Q: What does HSE06-D3(BJ)//r2SCAN+rVV10 give for the reaction O-[C5H13O2Si]* + Hf(NMe2)4 → O-Hf(NMe2)3* + [C5H13O2Si]NMe2 (Hf(NMe2)4 = tetrakis(dimethylamido)hafnium) at a full inhibitor layer of trimethoxy(propyl)silane (bound by Si(nPr)(OMe)3 + H* → SiC5H13O2* + CH4O; 2.8 per nm²) on non-crystalline SiO2 with 4.1 surface OH groups per square nanometer (1.45 nm² supercell) (remark: not checked against measurements; one patch of a glass that a learned potential made; the slab has a lower form)?
A: The transition-state energy (relative to the separated reactants) is 2.30 eV, the activation barrier (from the adsorbed state) is 3.02 eV, the reaction energy (from the separated reactants to the adsorbed products) is 1.11 eV and the reaction energy (from the separated reactants to the separated products) is 0.16 eV.

Q: What does optB88-vdW//r2SCAN+rVV10 give for the reaction MoOF4 → MoOF3* + F* at a full inhibitor layer of aniline (bound by aniline → C6H6N* + ½ H2; 4.5 per nm²) on clean TiN(100) surface (1.78 nm² supercell) (remark: not checked against measurements; the inhibitors move aside, over an unknown barrier; the top may be a constrained point on the way into the layer)?
A: The transition-state energy (relative to the separated reactants) is 0.39 eV and the shift of the transition-state energy by the inhibitor (inhibited less uninhibited surface, each at its best site) is 3.93 eV.

Q: What does r2SCAN+rVV10 give for the reaction [C5H7O2]* + Mo(MeCp)(CO)2(NO) → [C5H7O2]Mo(MeCp)(CO)(NO)* + CO (Mo(MeCp)(CO)2(NO) = dicarbonyl(methylcyclopentadienyl)(nitrosyl)molybdenum) at a full inhibitor layer of acetylacetone (enol) (bound by Hacac + NH2* → C5H7O2* + NH3; 3.4 per nm²), less one molecule per cell, on amorphous Si3N4 with 4.3 NH2 and 4.3 NH per nm² (1.16 nm² cell) (remark: not checked against measurements; an unconfirmed saddle; its edge-sharing tetrahedra may be unusually reactive; one patch of a glass that a learned potential made; the slab has a lower form)?
A: The transition-state energy (relative to the separated reactants) is 0.86 eV and the activation barrier (from the adsorbed state) is 1.68 eV.

Task: estimate the optB88-vdW//r2SCAN+rVV10 result for the reaction Ru(EtCp)(NC4H4) → Ru(EtCp)* + NC4H4* (Ru(EtCp)(NC4H4) = (ethylcyclopentadienyl)(pyrrolyl)ruthenium) at a full inhibitor layer of acetylacetone (enol) (bound by Hacac → C5H7O2* + ½ H2; 2.5 per nm²) on bare Ru(0001) (1.57 nm² cell) (remark: not checked against measurements; an unconfirmed saddle; the inhibitors move aside, over an unknown barrier; the top may be a constrained point on the way into the layer).
Answer: transition-state energy (relative to the separated reactants) 0.91 eV, activation barrier (from the adsorbed state) 2.03 eV and shift of the transition-state energy by the inhibitor (inhibited less uninhibited surface, each at its best site) 4.06 eV